Simulation summary

1T-HfS2, C_{i}, best-case growth conditions for incorporation, μ_C = 0 eV with the elemental standard state as zero
functional: r2SCAN+rVV10 with HSE06 band edges
remark: a lower state may be missing; not checked against measurements
ΔEf(q = -2) with the Fermi energy at the VBM: 5.95 eV
formation energy for EF in the middle of the band gap: 3.91 eV

C54 TiSi2 in Fddd, C_{i}, lowest-energy structure on the migration pathway
functional: DFT (r2SCAN)
remark: a rival form or path lies close; not checked against measurements
Ω_rel: 2.1 Å3

low-density non-crystalline InGaZnO4 (mass density 4.75 g/cm³), O atom (bonded to 2 In and 2 Zn; 2.73 Å from the defect) at an O vacancy (charge +2; the missing O was bonded to 1 In, 1 Ga and 1 Zn; nearest metals Zn at 1.7 Å, In at 2.3 Å, Ga at 2.3 Å, Ga at 3.3 Å and Zn at 3.5 Å)
functional: DFT (r2SCAN)
remark: such values missed their lab check; a learned potential made the glass
C_Q (e²qQ/h) of ¹⁷O: 2.73 MHz
asymmetry parameter η of the electric field gradient tensor: 0.30

aqueous conversion of H3PO4 and Si(OH)2(NHSiH3)2 into SiH3(NH2) and Si(OH)2(NHSiH3)(OP(O)(OH)2), 1 M undissociated species in pure water, implicit solvent only
functional: ωB97M-V/C-PCM//B3LYP-D4
remark: checked against only a few measurements
Gibbs free energy change for the reaction at 25 °C: -36.4 kJ mol⁻¹

SiO2 on Si(001) under 1.5% biaxial compression, O atom (bonded to 2 Si at 1.61 to 1.63 Å with an angle of 166°; 1.6 Å from the defect's centre; 0.4 Å into the amorphous SiO2 from the interface) at a Si dangling bond (backed by two Si and one O) (charge 0; spin moment 1 μB; 0.8 Å into the Si from the interface) in a stack
functional: r2SCAN ΔSCF on HSE06 geometries
remark: atoms' shifts narrowly missed their lab check; one small model of the interface; the mean of any spin-split line
O 1s core-level shift relative to the same atom in the defect-free structure: -0.01 eV

amorphous HfF4, reaction Hf(HCOO)2* + F* + HCOOH(g) → Hf(HCOO)3* + HF(g) at a top Hf atom (originally bonded to 6 F), 1.39 nm² cell
functional: r2SCAN+rVV10
remark: not checked against measurements; one site of one small amorphous model
reaction energy of the ligand uptake step: -0.16 eV

CCC adsorbed on Al/Sc-terminated Al3Sc(111)
functional: rev-vdW-DF2
Bader net charge Q_ads: -2.98 e
work function change upon adsorption at one adsorbate per 1.16 nm²: 0.18 eV
largest harmonic frequency of the adsorbed species: 1608 cm⁻¹

gaseous RhOI, name: iodooxorhodium
functional: ωB97M-V//ωB97X-D3(BJ)
Rh 4d component of the MO hosting the attached electron after geometry relaxation of the anion: 47 %
Rh 5s component of the MO hosting the attached electron after geometry relaxation of the anion: 30 %
O 2p component of the MO hosting the attached electron after geometry relaxation of the anion: 20 %
r_rms (added-electron orbital, anion at its optimized geometry): 1.5 angstrom

amorphous In-Ga-Zn oxide (In:Ga:Zn = 4:2:3), In atom (bonded to 5 O; 3.35 Å from the defect) at an O vacancy holding one H (charge -1; as H on metal; the missing O was bonded to 3 In; nearest metals In at 1.4 Å, In at 2.1 Å, In at 2.3 Å, Zn at 2.9 Å and Zn at 3.3 Å)
functional: HSE06 on r2SCAN geometries
remark: such values missed their lab check, which had only other elements; a learned potential made the glass; it may ionize in a larger cell; metals trap two of the electrons, and in HSE06 such forms are almost never as stable as charge +1
QCC C_Q for In-115: 134 MHz

Rh(111) with 1.0 Br/nm² on the terrace, etch step *Rh + *Br → RhBr(g) (the Rh is an adatom, and takes Br from the terrace), 0.99 nm² supercell
functional: rev-vdW-DF2//r2SCAN+rVV10
remark: not checked against measurements; its electronic state is in doubt; r2SCAN+rVV10's magnetism here may be an artefact; the open-shell product is less sure
maximum energy climb along the path through desorption, from any state to a later one: 4.48 eV

initially bare Pt(111), after adsorbing 1.2 H per nm², reaction 1/2 H2(g) → H(surface), 0.80 nm² cell
functional: r2SCAN+rVV10
remark: this method missed its lab check; r2SCAN+rVV10's magnetism here may be an artefact
average ΔE of reaction over the coverage range from zero to the present coverage: -0.60 eV

(100)-oriented anatase TiO2/HfO2 superlattice, 1 and 1 cation planes in turn, stress-free, space group P21/m, the ideal anatase cell's axes
functional: r2SCAN+rVV10
remark: not checked against measurements
length of lattice vector a: 3.911 angstrom
lattice parameter b: 3.868 angstrom
c lattice parameter: 10.004 angstrom
volume per f.u.: 37.81 Å3
largest departure of a unit-cell angle from 90°: 2.1 deg

MgO(100) slab with 2.8 HF per nm² adsorbed on its originally bare surface, 1.41 nm² supercell
functional: r2SCAN+rVV10
remark: a rebuilt layer, which a real surface needn't reach
broken backbonds per supercell: 7

Nb2N in P-31m, Al_{Nb}, element-rich limits at μi = μi(pure element) or where a vacancy formation energy reaches zero, other compounds neglected
functional: optB86b-vdW on r2SCAN geometries
remark: not checked against measurements
E_sol(Al), Nb-rich, μ_Al = E_bulk(Al): 1.30 eV
E_sol(Al), N-rich, μ_Al = E_bulk(Al): -0.27 eV

low quartz (SiO2), nearest-neighbor C_{O}–Cu_{i} pair, charge 0, spin 1/2, about C1 symmetry, nucleus: O with 2 Si at 1.61 to 1.63 Å, 3.71 Å from the atom with the most spin
functional: PBEsol on HSE06 geometries
isotropic hyperfine parameter a for ¹⁷O: -5.40 MHz
b(¹⁷O) in A∥ = a + 2b: -1.00 MHz
oxygen-17 quadrupole coupling constant (QCC): -5.33 MHz
Voronoi spin population of the atom: 0.007 electrons

R3m InGaZnO4 with Al substituted for 4% of the Zn atoms (4.9×10²⁰ cm⁻³), Ga/Zn layer-ordered crystal, periodic neutral dopants, pristine r2SCAN cell, no SOC
functional: TASK on r2SCAN geometries
remark: the same calculation in HSE06 missed its lab check
free-carrier optical mass for light polarised along c (rigid-band host, equal electron concentration): 0.376 mₑ
optical mass tensor component normal to c for undoped host bands rigidly filled to the same electron density: 0.366 mₑ